Simulation summary

Calculations on an O atom (bonded to 2 In, 1 Ga and 1 Zn at 1.81 to 2.37 Å) in amorphous InGaZnO4 with a low mass density of 5.53 g cm⁻³ (defect-free, melt-quenched sample 8) with HSE06 on r2SCAN geometries (remark: such values missed their lab check; a learned potential made the glass) yield a ¹⁷O quadrupole coupling C_Q (eQV_zz/h) of 2.88 MHz.